DFT results

HSE06 ΔSCF on r2SCAN+rVV10 geometries run on hydroxylated (0001) surface of wurtzite ZnO with 5.6 bridging OH groups per nm², surface Zn atom (bonded to 4 O, and to Cl of the adsorbate; 1.2 Å below the adsorbate-free surface's top heavy atom) beside reacted TaCl5 (split into Cl4Ta (on O and Zn) and Cl (on Zn)), surface coverage 0.92 nm⁻² (remark: its lab check passed, but had no case like this; the slab has an unscreened polarization field; the slab's own field lowers the top's lines by roughly 0.2 eV against the substrate's; other products may be lower) finished: ΔE_B(Zn 2p3/2) relative to the substrate line = 0.32 eV
RPBE ΔSCF on r2SCAN+rVV10 geometries run on adsorbate-free cubic-phase TaN(100) with structural distortion, Zn atom (bonded to 2 C, and to N and 2 Ta of the surface) of intact adsorbed ZnEt2, surface coverage 0.65 nm⁻² (remark: not checked against measurements; the thin slab distorts; the surface is metastable, as it has a lower form; the slab is probably too thin, so it may be 0.4 eV off) finished: work-function-corrected Zn 2p3/2 core-level shift relative to Zn bonded to 2 C in gaseous ZnEt2 (adsorbate-free surface Φ added) = -2.72 eV